Simulation summary

Ga₅AlP₆ [Cm]; DFT-PBE (remark: doubtful); m_e*: 0.35 m_e
Cd₄SnS₆ [Cc]; DFT-PBE; m_e*: 0.17 m_e
rock-salt MgSe [Fm3̄m]; PBEsol+SOC; m_e*: 0.28 m_e
Au₂ZnSiS₄ [I4̄2m], at p = 6 GPa; DFT-r2SCAN; m_e*: 0.17 m_e
YFeO3 [R3c]; revPBE (remark: doubtful); m_e*: 9.33 m_e
TiSn₃O₈ [I4̄2m]; LAK; m_e*: 0.38 m_e
InSe, sheet, biaxial strain ε_∥ = +1.5%; TPSS; m_e*: 0.18 m_e
NaBiHf₂O₆ [P4mm]; DFT-PBE; m_e*: 0.97 m_e
GeTiO₄ [Cmmm]; DFT-PBE; m_e*: 0.52 m_e
KLaTiO₄ [P4/nmm]; DFT-PBEsol; m_e*: 0.80 m_e
LiZnPSe4 [I-4], on the lattice of LiZnPS4; BLYP; m_e*: 0.71 m_e
Cd₂SSe [Cm], (100) biaxial strain, ε = +1%; DFT-PBE; m_e*: 0.08 m_e